DFT results

* low-density amorphous InGaZnO<sub>4</sub> (5.53 g/cm³) with one O atom replaced by F, at an O site originally bonded to Zn at 2.07 Å, In at 2.09 Å, In at 2.15 Å, Zn at 2.17 Å, Fermi level at the conduction band minimum, against ½F2 and ½O2: DD-PBE0 (remark: a learned potential made the glass; not checked against measurements; one site in one model) E<sub>f</sub> (q = +1) -0.47 eV